Computed values

(100) Zn3BeTe4 surface (I-42m), 11.9 Å thick film / r²SCAN / ionisation energy: 5.68 eV
TiHf2Se4Te2 (C2/m), isolated sheet, 1-layer slab / r²SCAN+D3(BJ) / density of electronic states g(E) within roughly 0.2 eV on either side of the Fermi level: 0.240 states/eV per atom